Computed values

HISS gives La6Bi2AsTe3 (No. 2) an electronic DOS in a window of about ±0.4 eV centered on the Fermi energy of 0.333 states/eV per atom.

r²SCAN gives Rh4Co (No. 12) an electronic DOS in a window of about ±0.4 eV centered on the Fermi energy of 1.242 states/eV per atom, a DOS spin polarization near EF of -10.13 % and a maximum local spin moment of 2.140 μ_B.

r2SCAN+rVV10 gives the point defect Ga_Ge (site 1 of 3) in HfCo6Ge4Si2 (No. 149) (site fraction 1/12) (remark: doubtful: the cells may differ in a second way, such as a distortion that only some of them made, so their differences needn't come from the stated change) an electronic DOS in a window of about ±0.4 eV centered on the Fermi energy of 0.518 states/eV per atom.

r²SCAN gives Ba3Mg4Au4 (No. 71) an electronic DOS in a window of about ±0.4 eV centered on the Fermi energy of 0.530 states/eV per atom.